Computed values

Compound & Space group & Case & Theory & Remark & Result \\
\hline
BaCaSbF & P4/nmm & at the lattice parameters of BaCaAsF & HSE06 hybrid DFT & - & mean NN distance 2.850 Å; average Sb-site bond length (4 nearest neighbors) 3.053 Å \\
Ga2S2Te & Cc & - & HSE06 hybrid DFT & doubtful: two programs disagree under PBEsol & mean NN distance 2.320 Å; minimum distance from S to its nearest neighbors 2.216 Å \\
ordered HgSe0.5Te0.5 & I-42d & at the lattice parameters of Cd2SeTe & r2SCAN meta-GGA & - & mean NN distance 2.713 Å; average Hg-site bond length (4 nearest neighbors) 2.749 Å \\
TaAu & P21/m & on the lattice of VAu & r2SCAN meta-GGA & - & mean NN distance 2.741 Å; average Ta-site bond length (12 nearest neighbors) 2.811 Å \\
Mg2Cd4TeSSe4 & C2/m & (001) in-plane biaxial strain of -2.25%, no out-of-plane cell relaxation & r2SCAN meta-GGA & - & mean NN distance 2.716 Å; minimum distance from Se to its nearest neighbors 2.711 Å; maximum distance from Se to its first-shell neighbors 2.862 Å \\
Ag2PtCuAl2 & C2 & - & r2SCAN meta-GGA & - & mean NN distance 2.616 Å; a 8.469 Å; b-axis lattice constant 5.316 Å; lattice constant c 5.084 Å; β (conventional cell) 126.2 °; average Ag-site bond length (12 nearest neighbors) 2.964 Å \\
Hf2AlC & R3m & on the lattice of Hf2GaC & r2SCAN meta-GGA & - & mean NN distance 2.427 Å; average Al-site bond length (13 nearest neighbors) 3.147 Å \\
LiMgLaPd2 & I-4m2 & +1.6% [100] uniaxial strain, lateral dimensions fixed & r2SCAN meta-GGA & - & mean NN distance 2.798 Å; minimum distance from La to its nearest neighbors 3.169 Å; maximum distance from La to its first-shell neighbors 3.171 Å \\
AgCu2AuSn2 & I4mm & +5.4% shear strain between [110] and [001] & r2SCAN meta-GGA & - & mean NN distance 2.699 Å; minimum distance from Ag to its nearest neighbors 2.655 Å \\
Sn6S5Se & P-3m1 & at the lattice parameters of Pb6S5Se & r2SCAN meta-GGA & - & mean NN distance 2.998 Å; average Sn-site bond length (6 nearest neighbors) 3.004 Å \\
LiCa2AgBr6 & R3 & +4.5% [1-100] uniaxial strain, lateral dimensions fixed & HSE06 hybrid DFT & - & mean NN distance 2.796 Å; minimum distance from Br to its nearest neighbors 2.685 Å; maximum distance from Br to its first-shell neighbors 3.271 Å \\
ordered Si1.5Ge0.5C & I-4m2 & (100) in-plane biaxial strain of +3%, no out-of-plane cell relaxation & r2SCAN meta-GGA & - & mean NN distance 2.031 Å; minimum distance from Ge to its nearest neighbors 2.336 Å; maximum distance from Ge to its first-shell neighbors 2.352 Å \\
Pb2ZnSeS2 & C2/c & at the lattice parameters of Pb2SnSeS2 & DFT (PBEsol) & - & mean NN distance 2.715 Å; average Zn-site bond length (6 nearest neighbors) 2.813 Å \\
Y2BiO2 & I4/mmm & +4.5% [100] uniaxial strain, lateral dimensions fixed & r2SCAN meta-GGA & - & mean NN distance 2.504 Å; minimum distance from Y to its nearest neighbors 2.224 Å; maximum distance from Y to its first-shell neighbors 2.272 Å \\
Ag3Si2 & R-3m & on the lattice of Cu3Si2 & r2SCAN meta-GGA & - & mean NN distance 2.452 Å; average Ag-site bond length (12 nearest neighbors) 2.601 Å \\
rubidium hexafluoroantimonate & Fm-3m & at the lattice parameters of CsSbF6 & HSE06 hybrid DFT & - & mean NN distance 2.038 Å \\
YSc2AlN4 & R-3m & (10-10) in-plane biaxial strain of +1.6%, no out-of-plane cell relaxation & HSE06 hybrid DFT & - & mean NN distance 2.230 Å; minimum distance from Al to its nearest neighbors 2.146 Å; maximum distance from Al to its first-shell neighbors 2.191 Å \\
Ga2CO & I-42d & at the lattice parameters of Al2CO & HSE06 hybrid DFT & - & mean NN distance 1.916 Å; average Ga-site bond length (4 nearest neighbors) 1.935 Å \\
Cd4Zn3S5Te2 & R3m & (0001) in-plane biaxial strain of +1%, no out-of-plane cell relaxation & r2SCAN meta-GGA & - & mean NN distance 2.495 Å; minimum distance from Cd to its nearest neighbors 2.519 Å; maximum distance from Cd to its first-shell neighbors 2.818 Å \\
VO2At & Cmcm & at the lattice parameters of TaO2At & rVV10 & - & mean NN distance 2.170 Å; average V-site bond length (5 nearest neighbors) 1.957 Å \\
B-type scandia & C2/m & +1.5% [001] uniaxial strain, lateral dimensions fixed & r2SCAN meta-GGA & - & mean NN distance 2.077 Å; minimum distance from O to its nearest neighbors 2.045 Å; maximum distance from O to its first-shell neighbors 2.555 Å \\
IrSbP & P21/c & (001) in-plane biaxial strain of +3%, no out-of-plane cell relaxation & r2SCAN meta-GGA & - & mean NN distance 2.463 Å; minimum distance from P to its nearest neighbors 2.383 Å; maximum distance from P to its first-shell neighbors 2.622 Å \\
ordered Ga0.75Al0.25N & I-42m & -4.5% [001] uniaxial strain, lateral dimensions fixed & r2SCAN meta-GGA & - & mean NN distance 1.883 Å; minimum distance from Al to its nearest neighbors 1.859 Å; maximum distance from Al to its first-shell neighbors 1.859 Å \\
cobalt monoboride & Pnma & under +3% shear between [001] and [010] & r2SCAN meta-GGA & - & mean NN distance 1.940 Å; minimum distance from B to its nearest neighbors 1.817 Å; maximum distance from B to its first-shell neighbors 2.130 Å \\
A15 V3Au & Pm-3n & (110) in-plane biaxial strain of +1.6%, no out-of-plane cell relaxation & r2SCAN meta-GGA & - & mean NN distance 2.509 Å; minimum distance from V to its nearest neighbors 2.428 Å; maximum distance from V to its first-shell neighbors 3.014 Å \\
CuAl2-type Ta2Ni & - & at the lattice parameters of Ta2Si & r2SCAN meta-GGA & - & mean NN distance 2.603 Å; average Ni-site bond length (10 nearest neighbors) 2.619 Å \\
ordered Ga0.4Al0.6Bi & I-4m2 & at the lattice parameters of Ga2Al3Sb5 & r2SCAN meta-GGA & - & mean NN distance 2.667 Å; average Bi-site bond length (4 nearest neighbors) 2.667 Å \\
silicon carbide & P-6m2 & -3% [0001] uniaxial strain, lateral dimensions fixed & r²SCAN+rVV10 & - & mean NN distance 1.778 Å; minimum distance from Si to its nearest neighbors 1.778 Å; maximum distance from Si to its first-shell neighbors 1.778 Å \\
InAl2N3 & I-4m2 & +3% [110] uniaxial strain, lateral dimensions fixed & r2SCAN meta-GGA & - & mean NN distance 1.965 Å; minimum distance from Al to its nearest neighbors 1.925 Å; maximum distance from Al to its first-shell neighbors 1.937 Å \\
nickel monosilicide & Pmmn & at the lattice parameters of NiAl & r2SCAN meta-GGA & - & mean NN distance 2.398 Å; average Si-site bond length (12 nearest neighbors) 2.589 Å \\
PbGeAs2 & I-42d & at the lattice parameters of CdGeAs2 & DFT (PBEsol) & - & mean NN distance 2.447 Å; average Pb-site bond length (4 nearest neighbors) 2.750 Å \\
BaCu & Cmcm & at the lattice parameters of BaZn & DFT (PBEsol) & - & mean NN distance 2.892 Å; average Cu-site bond length (2 nearest neighbors) 2.463 Å \\